DFT results

1. Rb₂PbSnF₆ (No. 146), Cl(F) (next to 1 Sn), 1 in 24: MS-PBEl (remark: doubtful: it includes the strain energy of another functional's geometry) energy of substitution 1.6 eV
2. Ba2CaMoO6 (C2/m), (010) surface, 11.7 Å film: PBEsol+U (remark: doubtful: it includes the strain energy of another functional's geometry) surface energy γ 0.9 J/m^2
3. Ca₂Au₃Bi (No. 191): DFT-HSE06 (remark: doubtful) DOS within ~0.4 eV of EF 0.290 states/eV per atom
4. Na₂ZrCl₆ (No. 148), two-dimensional structure, 4 layers: HSEsol theoretical energy gap 4.9 eV
5. Au₅CuSn₆ (No. 162): DFT-HSE06 (remark: doubtful: it includes the strain energy of another functional's geometry) formation energy from the elements -0.1 eV atom⁻¹
6. La₈SbAs₄S₃ (No. 166): DFT-PBEsol volume per atom 28 Å³/atom
7. La4RhO7 (C2/m), neutral O vacancy (site 3 of 4), 36-atom cell, from the pure elements: SevenNet-l3i5 (machine-learned potential) formation energy 3.5 eV
8. MgSc₂CSb (No. 10), B(C), 1 in 6: vdW-DF-C09 DOS within ~0.4 eV of EF 0.411 states/eV per atom